Calculated properties

## 2×1-reconstructed (100) face of silicon with each row consisting of identically oriented NH2–Si–Si–H dimers, those unreacted Si-H bonds that were held in place (1 per cell) around the step N-H* + HfCl4 → N-HfCl3* + HCl, 1.2 nm² cell
finite-field PBEsol results
remark: not checked against measurements; each bond is taken as a local mode
total IR intensity of their stretching modes before the reaction step (electric field normal to the surface): 17 km/mol